Calculated properties

We ran HSE06 on r²SCAN geometries on an O atom (bonded to 1 In, 2 Ga and 2 Zn; 3.69 Å from the defect) at an O vacancy (charge +2; the missing O was bonded to 1 In and 2 Zn; nearest metals Zn at 1.9 Å, Zn at 2.3 Å, In at 2.4 Å, Zn at 3.3 Å and In at 3.3 Å) in amorphous InGaZnO4 quenched at 270 K/ps (remark: such values missed their lab check; a learned potential made the glass) and found that its ¹⁷O C_Q is 3.02 MHz.